Calculations on cubic ordered Ba$_{0.5}$Sr$_{0.5}$Hf$_{0.5}$Zr$_{0.5}$O$_{3}$ (F-43m) (-1% equibiaxial strain in (001)) with SevenNet-l3i5 (machine-learned potential) yield a strain energy of 3.349 meV per atom and an average in-plane stress (σ$_{xx}$ + σ$_{yy}$)/2 (tensile > 0) of -3.696 GPa.